DFT results

formula  symmetry  experiment  functional  elastic-constant Debye temperature T_D [K]
orthorhombic BaCaIr2Ge6  Amm2, No. 38  -  r²SCAN  283.4
tetragonal W2IrCo  I4/mmm, No. 139  -  HSE12s  426.3
monoclinic Li2YSbTe2Se2  P2/m, No. 10  -  PET-OMAD-S (machine-learned potential)  233.8
orthorhombic Ta5Pt  Cmmm, No. 65  -  r²SCAN  264.4
tetragonal TiV2  I4/mmm, No. 139  -  HSE06  402.7
orthorhombic SnSi11  Pmm2, No. 25  -  GGA-PBEsol  527.0
tetragonal LaYGa2  P4/mmm, No. 123  -  GGA-PBEsol  264.1
orthorhombic GaP  Cmc2_1, No. 36  GaP (sphalerite, F-43m): Debye temperature 446 K  GGA-PBEsol  432.1